| Compound | Symmetry | Method | ΔEf [eV atom⁻¹] |
|---|---|---|---|
| MgNa2SnS4 | P-42m | SOGGA | -0.90 |